GeSb2S4, freestanding sheet by DFT (PBE) (remark: without LO-TO splitting) -> highest zone-center phonon frequency 285 cm-1
B2 MgAg, (111)-plane biaxial strain: +1.5% by EAM (force field) (remark: without LO-TO splitting) -> highest zone-center phonon frequency 243 cm-1